Computed values

Q: What does PBEsol on r2SCAN geometries give for the γ-line for a rigid shift of 1/3[1̄21̄0] on the (101̄0) plane of GaP (P6₃mc, No. 186) (narrowly spaced planes, interplanar spacing 1.11 Å) (remark: not checked against measurements)?
A: The unstable stacking-fault energy, also relaxed sideways is 1784 mJ/m².